{"formula": "monoclinic zirconium(IV) molybdate", "sg": "C2/c, monoclinic", "case": "under uniaxial strain of -1% in the [100] direction", "xc": "DFT (PBE)", "longest center-to-vertex distance in the Zr coordination polyhedron [Å]": 2.337, "mean transverse normal strain [%]": 0.538}